When an atomically thin sheet of AgScP2Se6 [P-31c] (2-layer) is calculated with rVV10, the ionization potential is 5.8 eV. We ran HSE06 on the (100) face of InB4Sb5 [Imm2] (film thickness 7.5 Å) (remark: doubtful: this k-mesh is coarse for a metal) and found that its ionization potential is 5.2 eV. We ran r²SCAN on the (010) face of ZnCd2Se3 [Imm2] (film thickness 18.9 Å) and found that its ionization potential is 5.9 eV. When the (101) face of Ra2TeH2 [I4/mmm] (film thickness 8.5 Å) is calculated with TASK, the ionization potential is 2.5 eV. We ran GGA-PBEsol on the (010) surface of Tl2PdClBr3 [Amm2] (15.2 Å film) and found that its ionization potential is 4.9 eV. When the (11-20) face of BiKSeTe [R3m] (film thickness 10.9 Å) is calculated with GAM, the ionization potential is 4.3 eV. When an atomically thin sheet of 4H-GaSe (3-layer) is calculated with r²SCAN+D3(BJ), the ionization potential is 5.5 eV. Experimentally, GaSe (phase not stated) has an ionisation energy of 5.4 eV. We ran WC on the (11-20) face of VKSe2 [P6_3/mmc] (film thickness 6.9 Å) (remark: doubtful: the cells may differ in a second way, such as a distortion that only some of them made, so their differences needn't come from the stated change) and found that its ionization potential is 2.9 eV.